Within HSE06 hybrid DFT, substitutional indium on the zinc site (In_Zn) in LaPdCuZn [R3m] (1 of 8 replaced) is found to have a density of states within about 0.4 eV of the Fermi energy of 0.491 states/eV per atom. Substitutional platinum on the cobalt site (Pt_Co) (site 3 of 5) in Co₅Pd₄Ni [P3m1] (20% Pt doping) was studied in DFT (PBEsol), where its density of states within about 0.4 eV of the Fermi energy equals 1.079 states/eV per atom, its spin polarisation in the vicinity of the Fermi level equals -59.17 %, its total spin magnetic moment of the cell equals 9.652 Bohr magnetons and its largest local magnetic moment (spin contribution) equals 1.990 Bohr magnetons. Within HSE06 hybrid DFT, ordered W₀.₅Mo₀.₅Si₀.₅Ge₁.₅ [Amm2] is found to have a density of states within about 0.4 eV of the Fermi energy of 0.108 states/eV per atom. Within HSE06 hybrid DFT, YHf₅In₈ [Cmmm] (near configuration) is found to have a density of states within about 0.4 eV of the Fermi energy of 0.522 states/eV per atom. Substitutional indium on the palladium site (In_Pd) (next to 4 Cu, 7 Pd and 3 Ti) in TiPd₇Cu₄ [P3̄m1] (14.3% In doping) was studied in BEEF-vdW, where its density of states within about 0.4 eV of the Fermi energy equals 0.575 states/eV per atom. Within DFT-LDA, Ga substituting for Ge in ZrCuGe [I4/mmm] (10% Ga) is found to have a density of states within about 0.4 eV of the Fermi energy of 0.391 states/eV per atom. Substitutional iron on the nickel site (Fe_Ni) (site 1 of 2) in Ti₆Ni₇Al₁₆ [Fm3̄m] (1 of 7 replaced) was studied in DFT-LDA, where its density of states within about 0.4 eV of the Fermi energy equals 0.497 states/eV per atom. Within DFT-LDA, CaGe2P2 [R-3m] is found to have a density of states within about 0.4 eV of the Fermi energy of 0.122 states/eV per atom. Within r2SCAN meta-GGA, substitutional aluminum on the gallium site (Al_Ga) (site 3 of 3) in FeGa [R3̄m] (1 of 13 replaced) is found to have a density of states within about 0.4 eV of the Fermi energy of 0.453 states/eV per atom, a spin polarisation in the vicinity of the Fermi level of -57.48 %, a total spin magnetic moment of the cell of 30.88 Bohr magnetons and a largest local magnetic moment (spin contribution) of 2.729 Bohr magnetons. Within HSE06 hybrid DFT, a neutral missing nitrogen atom (v_N) (site 3 of 4) in ordered Hf₁.₅Zr₁.₅NbN₄ [C2/m] (48 atoms/cell) is found to have a density of states within about 0.4 eV of the Fermi energy of 0.281 states/eV per atom. Within r2SCAN meta-GGA, Zr₅Pb₃P [P6₃/mcm] is found to have a density of states within about 0.4 eV of the Fermi energy of 0.518 states/eV per atom. Fe₂Co₇Si₃ [Immm] was studied in DFT (PBEsol), where its density of states within about 0.4 eV of the Fermi energy equals 1.052 states/eV per atom, its spin polarisation in the vicinity of the Fermi level equals -61.99 %, its shear modulus (VRH average) equals 58.78 GPa, its Young's modulus (Voigt–Reuss–Hill average) equals 162.4 GPa, its largest local magnetic moment (spin contribution) equals 2.743 Bohr magnetons and its enthalpy of mixing ΔH_mix from the Fm3̄m end members Fe₃Si and Co₃Si equals -53.11 meV/atom. A neutral Ni-on-Mg antisite in SrMgNiGa [R3m] (32-atom cell) was studied in HSE06 hybrid DFT, where its density of states within about 0.4 eV of the Fermi energy equals 0.501 states/eV per atom. Within mBEEF, ordered Ga₀.₅Al₀.₅As₀.₅Sb₀.₅ [Pmm2] is found to have a density of states within about 0.4 eV of the Fermi energy of 0.401 states/eV per atom. Within HSE06 hybrid DFT, ZrTiTaGe₂ [Cmmm] is found to have a density of states within about 0.4 eV of the Fermi energy of 0.358 states/eV per atom, a shear modulus (VRH average) of 101.8 GPa, a Young's modulus (Voigt–Reuss–Hill average) of 253.0 GPa, an enthalpy of mixing ΔH_mix from the P4/mbm end members Ti₂TaGe₂ and Zr₂TaGe₂ of 24.00 meV/atom, a VRH Poisson's ratio of 0.243 and a polycrystalline longitudinal sound velocity of 5.760 km/s. A neutral nickel antisite on the iridium site (Ni_Ir) in YScIrNi [F4̄3m] (32 atoms/cell) was studied in r2SCAN meta-GGA, where its density of states within about 0.4 eV of the Fermi energy equals 0.569 states/eV per atom. A neutral missing zirconium atom (v_Zr) in Zr₂InGa₂ [P4/mbm] (30 atoms/cell) was studied in DFT (PBEsol), where its density of states within about 0.4 eV of the Fermi energy equals 0.446 states/eV per atom. A neutral yttrium antisite on the platinum site (Y_Pt) (12-fold site) in YPt₃P [I4mm] (25 atoms/cell) was studied in r2SCAN-L, where its density of states within about 0.4 eV of the Fermi energy equals 0.432 states/eV per atom. Ni₂ZnSn₄ [C2/m] was studied in r2SCAN meta-GGA, where its density of states within about 0.4 eV of the Fermi energy equals 0.357 states/eV per atom. A neutral missing vanadium atom (Va_V) in VMo₆ [R3̄m] (28 atoms/cell) was studied in HSE12s, where its density of states within about 0.4 eV of the Fermi energy equals 0.513 states/eV per atom. Substitutional silicon on the germanium site (Si_Ge) in Mo₄GaGeC₂ [P6̄m2] (1 of 4 replaced) was studied in r2SCAN+SOC, where its density of states within about 0.4 eV of the Fermi energy equals 0.542 states/eV per atom. Within r2SCAN meta-GGA, famatinite-type Cu₃AsSe₄ is found to have a density of states within about 0.4 eV of the Fermi energy of 0.347 states/eV per atom. Within DFT (PBEsol), substitutional zirconium on the tantalum site (Zr_Ta) (site 1 of 4) in Ta₅Mo₃ [I4mm] (1 of 20 replaced) is found to have a density of states within about 0.4 eV of the Fermi energy of 0.913 states/eV per atom. Cu substituting for Hf in Hf2Si [I4/mcm] (25% Cu) was studied in r2SCAN+SOC, where its density of states within about 0.4 eV of the Fermi energy equals 0.657 states/eV per atom.